DFT results

monoclinic ZrHf2SiO8 (Pm) was studied in HSE06@PBE, where its calculated band gap equals 4.68 eV.
Within GGA-PBEsol, monoclinic CuGaSiO4 (Cc) ((001) biaxial strain, ε = +1%) is found to have a calculated band gap of 0.79 eV.
When Ga2S3 (Cc) is measured, the band gap is 2.8 eV. monoclinic Ga2S3 (Cc) was studied in SCAN, where its calculated band gap equals 1.96 eV.
In the lab, BeSe (adamantine, F-43m) shows a band gap of 4.3 eV (300 K). Within PBE+D3, wurtzite BeSe is found to have a calculated band gap of 3.91 eV.
Within GGA-PBEsol, VCoSi (F-43m) (-1% biaxial strain in the (001) plane) is found to have a calculated band gap of 0.49 eV.
rhombohedral Li2TaNbO6 (R3) (applied [11-20]–[0001] shear of +1.12%) was studied in HSE06@PBE, where its calculated band gap equals 5.44 eV.
Within GGA-PBE, a two-dimensional structure of AuInS2 (at the lattice parameters of AuInSe2) is found to have a calculated band gap of 0.00 eV.
Within MS2, trigonal Cd2SSe (P3m1) (under uniaxial strain of +0.75% in the [0001] direction) is found to have a calculated band gap of 0.98 eV.
Within DFT-LDA, rhombohedral PbMgS2 (R-3m) is found to have a calculated band gap of 0.75 eV.
Within DFT-LDA, tetragonal CuGa5Se8 (P-42m) (at the lattice parameters of CuIn5Se8) is found to have a calculated band gap of 0.00 eV.
In experiments on TiS2 (P-3m1), the band gap is 0.2 eV (approximate, degenerate semiconductor). Within rev-vdW-DF2, 1T-TiS2 (P-3m1) is found to have a calculated band gap of 0.00 eV.
tetragonal KNbO3 ((001) biaxial strain, ε = +2.25%) was studied in HSE06@PBE, where its calculated band gap equals 3.36 eV.